DFT results

According to RPBE//rev-vdW-DF2, splitting of BH2OH* into co-products BH2* and OH* on the (0001) face of ruthenium has an activation barrier from the adsorbed reactant of 1.40 eV and an energy of the transition state relative to the gas-phase reactant of 0.05 eV. At the RPBE//rev-vdW-DF2 level, CH2C(O)CC(C)O(ads) → CHC(O)CC(C)O(ads) + H(ads) on the Mo(321) surface shows an activation barrier from the adsorbed reactant of 0.40 eV. According to optB88-vdW//rev-vdW-DF2, B–N bond cleavage in adsorbed BN on Rh(211), leaving B* and N* (remark: the same calculation in rev-vdW-DF2 missed its lab check) has an activation barrier from the adsorbed reactant of 1.28 eV.